compound  space group  system  theory  remark  specific surface energy [J/m2]
Ta2O5  Cmmm  (010) surface, 6.5 Å film  GGA-PBE  doubtful: it includes the strain energy of another functional's geometry  0.6
wolframite nickel tungsten oxide  -  (001) face, 7.4 Å film  GGA-PBEsol  -  1.4
KHS (potassium sulfhydrate)  P2<sub>1</sub>/m  (010) face, 9.7 Å film  GGA-PBE  doubtful: it includes the strain energy of another functional's geometry  0.2
rock-salt lead monotelluride  -  (110) face, 18.6 Å film  r²SCAN  doubtful: it includes the strain energy of another functional's geometry  0.3